At the hybrid DFT (HSE06) level, Ir3P2 in P-4m2 shows an energy of formation of -0.49 eV/atom. According to OFR2, V4CoNi4 in I4/mmm (remark: doubtful: it includes the strain energy of another functional's geometry) has an energy of formation of -0.13 eV/atom. According to MACE-MPA-0 (machine-learned potential), ZrPdAg in I4mm has an energy of formation of -0.47 eV/atom. According to RPA@r²SCAN, Sr3PbO4 in Pm-3m has an energy of formation of -2.56 eV/atom. According to PET-OMat-S (machine-learned potential), Pd3Ge in P6_3/mmc has an energy of formation of -0.34 eV/atom. At the r²SCAN-L level, Cs5AuCl4 in C2/m (remark: doubtful: it includes the strain energy of another functional's geometry) shows an energy of formation of -1.80 eV/atom. According to DFT (LDA), PbZn3Se4 in R3m (remark: doubtful: it includes the strain energy of another functional's geometry) has an energy of formation of -0.45 eV/atom. According to r²SCAN+rVV10, Cd2Zn3S3Te2 in R3m has an energy of formation of -0.72 eV/atom.